When Al3ScO6(2-1-16) [R3] is calculated with r2SCAN, the surface energy is 1.84 J/m2.